Computed values

rock salt Al0.75Sc0.25N with Be on 8.33% of the cation sites and O on 8.33% of the anion sites, stress-free, one quasi-random Al32Sc12Be4N44O4 cell
functional: DFT (LDA)
remark: the same calculation in r2SCAN+rVV10 missed its lab check
energy relative to the wurtzite phase: 64.1 meV per formula unit

non-crystalline In–Ga–Zn oxide with [In]:[Ga]:[Zn] = 1:1:2, O atom (bonded to 2 In, 1 Ga and 1 Zn; 3.03 Å from the defect) at an O vacancy holding two H (charge +2; as one H on metal and a hydroxyl; the missing O was bonded to 1 In, 1 Ga and 2 Zn; nearest metals Zn at 2.0 Å, Zn at 2.0 Å, In at 2.2 Å, Ga at 2.4 Å and Zn at 3.4 Å)
functional: DFT-r2SCAN
remark: such values missed their lab check; a learned potential made the glass; the sign means little, as η is near 1
quadrupole coupling C_Q of ¹⁷O: 2.42 MHz
field-gradient asymmetry η: 0.96

polar Pca2₁ phase of HfO2 with 3.12 cat.% Mg and 6.25 cat.% Ta, 0 GPa, Hf29Ta2MgO64 quasirandom supercell, single configuration
functional: DFT-PBEsol
remark: not checked against measurements
mean optical permittivity: 5.17

α-cristobalite SiO2(101) with 4.9 single silanols per nm², band of the Si-O stretch of OH bonded to Hf and Si (mixed with the motion of the slab's own bonds; one mode per cell) at the reacting site after the step B-O-H* + HfCl4 → B-O-HfCl3* + HCl (earlier: BCl3 binds at O-H and loses Cl as HCl, then H2O replaces the grafted group's Cl with OH, releasing HCl (twice)), 1.6 nm² cell
functional: rev-vdW-DF2
remark: such values missed their lab check in r2SCAN+rVV10; the product may have lower forms
harmonic wavenumber: 861 cm-1

Nb2N (space group P-31m), interstitial C, C takes a site of N and pushes that atom out, under 1 bar each of CH4 and H2, if no compound forms
functional: PBEsol on rescaled r2SCAN geometries
remark: not checked against measurements; the lowest interstitial has a host atom off its site, which may take a high barrier to reach; in the undisturbed crystal it would dissolve less, bind to vacancies more strongly and perhaps move faster; beyond the dilute limit, so only a formal value
log10 of the solubility in C atoms per host atom (100 °C): -0.3
log10 of the solubility in C atoms per host atom (400 °C): 2.3
log10 of the solubility in C atoms per host atom (800 °C): 3.7

the gas-phase dissociative ionization e⁻ + PH(NEt2)2 → P(NEt2)2⁺ + H + 2 e⁻
functional: r2SCAN-D4//ωB97X-D3(BJ)
remark: not checked against measurements
thermochemical threshold energy at 0 K: 8.32 eV

cubic Al3Zr (space group Pm-3m), complex formed by an interstitial N atom and a vacant Al site
functional: RPBE
remark: not checked against measurements
formation energy relative to that of N's most stable site (extreme Al-rich limit, where a native defect costs no energy): 0.52 eV
formation energy relative to that of N's most stable site (extreme Zr-rich limit, where a native defect costs no energy): 0.00 eV
formation energy relative to that of N's most stable site (chemical potentials midway between their two extremes): 0.01 eV

amorphous InZnO_x (In/Zn = 2/1), In atom (bonded to 6 O at 2.14 to 2.40 Å), no defects, quench #7
functional: HSE06 on r2SCAN geometries
remark: such values missed their lab check, which had only other elements; a learned potential made the glass
quadrupole coupling C_Q of ¹¹⁵In: 181 MHz

bare, distorted (100) surface of cubic TaN, surface Ta atom (bonded to 5 N, and to N of the adsorbate; level with the adsorbate-free surface's top heavy atom) beside adsorbed atomic N, 0.65 nm⁻² coverage
functional: RPBE ΔSCF on r2SCAN+rVV10 geometries
remark: its lab check passed, but had no case like this; the thin slab distorts; the surface is metastable, as it has a lower form; the slab is probably too thin, so it may be 0.4 eV off; its calibration, in a metal, may not carry over; a bond of the surface opens
core-level Ta 4f7/2 binding energy (from the Fermi level, calibrated to one measured line): 22.90 eV

non-crystalline In–Ga–Zn oxide with [In]:[Ga]:[Zn] = 1:3:6, Zn atom (bonded to 2 O and 1 H; to 3 O without the defect; 1.45 Å from the defect) at an O vacancy holding one H (charge -1; as H on metal; the missing O was bonded to 1 Ga and 3 Zn; nearest metals Zn at 1.5 Å, Ga at 1.7 Å, Zn at 2.0 Å, Zn at 2.3 Å and Ga at 3.4 Å)
functional: DFT-r2SCAN
remark: such values missed their lab check; a learned potential made the glass; metals trap two of the electrons, and in HSE06 such forms are almost never as stable as charge +1
quadrupole coupling C_Q of ⁶⁷Zn: -10.3 MHz
field-gradient asymmetry η: 0.60

PtH(CH3)(cod)(g) + SiH4(g) → PtH2(cod)(g) + SiH3CH3(g), cod: 1,5-cyclooctadiene
functional: ωB97X-D3(BJ)
transition-state entropy at 298 K and 1 bar (relative to the separated reactants, singlet path, step 1 of 2): -162.0 J/(mol K)
zero-point contribution to the transition-state enthalpy (relative to the separated reactants, singlet path, step 1 of 2): 8.9 kJ/mol

amorphous GaZnO_x (Ga/Zn = 1/2), O atom (bonded to 5 Zn; to 4 Zn without the defect; 3.20 Å from the defect) at interstitial H (charge +1; as a hydroxyl; nearest metals Zn at 2.4 Å, Zn at 2.5 Å, Ga at 2.6 Å, Zn at 2.7 Å and Ga at 3.4 Å)
functional: LAK on r2SCAN geometries
remark: such values missed their lab check; a learned potential made the glass; includes a lasting rearrangement of the glass
quadrupole coupling C_Q of ¹⁷O: 1.66 MHz

clean Cu(100) surface, band of the symmetric Cu-N stretch of N bonded to two C and two Cu (mixed with the motion of the slab's own bonds; one mode per cell) at the reacting site after the step SiMe3(NMe2) → SiMe3* + NMe2*, cell covering 1.0 square nanometres
functional: rev-vdW-DF2
remark: not checked against measurements; the product may have lower forms
infrared intensity (per cell, field normal to the surface): 1.2 km/mol

splitting of CHCO* into CH* + CO* on the mixed aluminum/ruthenium-terminated RuAl(110) surface
functional: harmonic transition-state theory on RPBE//rev-vdW-DF2
log10 of the forward rate constant in s⁻¹ (200 °C): 11.8
log10 of the forward rate constant in s⁻¹ (300 °C): 12.2
log10 of the forward rate constant in s⁻¹ (400 °C): 12.4
log10 of the backward rate constant in s⁻¹ (300 °C, per site at unit coverages): -2.6

single Cr adatom at a triangular-microfacet step edge (B step) on the (111) face of Ir
functional: transition-state theory on r2SCAN+rVV10
remark: this method missed its lab check on barriers; the search for paths was incomplete; a saddle lies slightly off the traced path; only a scale, as the barrier is under 3 kT
rate per path of hopping on the terrace (400 °C): 1.5e+11 s⁻¹

a 4-layer stack of WSe2 in AbA CaC AbA BaB stacking, sites lettered from the bottom, anions in capitals
functional: optB86b-vdW
remark: not checked against measurements; sensitive to the choice of valence shells
interlayer binding energy (per interface): 24.99 meV/Å²

aqueous conversion of [In(C6H5N3)2(H2O)4]³⁺ (octahedral, singlet, ligand bound by 2 ring N, protonated at ring N ×2) to [In(C6H5N3)2(H2O)5]³⁺ (pentagonal bipyramidal, singlet, ligand bound by 2 ring N, protonated at ring N ×2), balanced by liquid water; ligand, in any protonation state: benzotriazole
functional: ωB97M-V/SMD//B3LYP-D4 with no outer waters
remark: not checked against measurements
standard Gibbs energy change at 25 °C: 19.1 kJ/mol

clean Co(0001) surface, Si atom (in Cl3Si; bonded to 3 Cl, and to 3 Co of the surface) of the adsorbed product of the step SiCl4 → SiCl3* + Cl*, 1.19 nm⁻² coverage
functional: r2SCAN on r2SCAN+rVV10 geometries
remark: the product may have lower forms
Bader charge of Si (ground state): 1.88 e
Bader charge of Si (with the core hole, counting its charge): 1.12 e
adsorbate's gain of Bader electrons with the core hole (which overstates the charge transfer): 1.09

H-occupied O vacancy in amorphous In-Sc oxide with In:Sc = 5:1, q = +1, H–In = 1.87 and 2.38 Å, nearest O at 2.78 Å from H
functional: DFT-r2SCAN
remark: a learned potential made the glass; this method's wavenumbers just missed their lab check
highest harmonic wavenumber of H: 1278 cm-1
Bader charge of H: -0.49 e

the reaction SiHCl3* → SiCl3* + H* on Rh(100)
functional: r2SCAN+rVV10//rev-vdW-DF2
remark: the same calculation in rev-vdW-DF2 missed its lab check; it probably has a faster way to split; the saddle is mainly another motion than the bond's breaking
activation barrier from the adsorbed reactant: 0.19 eV
energy of the transition state relative to the gas-phase reactant: -0.68 eV

interstitial H in non-crystalline In-Ti oxide of metal ratio In:Ti = 5:1, structure 4, 155 atoms per cell, EF = EC, μ = ½E(H2)
functional: DFT-r2SCAN
remark: a learned potential made the glass; not checked against measurements
formation energy at the most stable site (charge +1): -0.89 eV
formation energy at the most stable site (charge -1, counting only the hydride at -1): 0.93 eV

substitutional S at the Ti site 5.1 Å below the Si/Ti-terminated Ti5Si3(0001) surface, S does not stay on-site when relaxed
functional: r2SCAN+rVV10 on rescaled rev-vdW-DF2 geometries
remark: the same calculation in rev-vdW-DF2 missed its lab check on pure metals; the slab may have a lower magnetic state
substitution energy (S taken from gaseous H2S minus H2, Ti returned to solid Ti): 0.43 eV

amorphous phase of Ta3N5, reaction Ta-N + H2 → Ta-H + H-N of one molecule with one Ta-N bond, one site picked for a low TS, d(Ta–N) = 2.2 Å, CN(attacked Ta) = 6 N, CN(leaving N) = 4 Ta, ∠Ta–N–Ta = 96°, 98°, 160° to the bond
functional: PBE0-D3(BJ) on r2SCAN+rVV10 geometries
remark: a learned potential made the glass
calculated gap of the cell at Γ (before the molecule comes): 2.97 eV
calculated gap of the cell at Γ (with the molecule beside it, before it reacts): 2.99 eV

one C atom on free-standing graphene with a two-atom vacancy
functional: rev-vdW-DF2 on r2SCAN+rVV10 geometries
remark: barely checked against measurements; a lower site may be missing
binding energy (at its deepest site, against the free atom, positive if bound): 7.62 eV
energy relative to an adatom on the pristine sheet (at its deepest site): -6.28 eV